Compound; Space group; Method; Hole mass (harmonic mean over directions) [m_e]
GeTeO4; No. 65; PBEsol; 0.558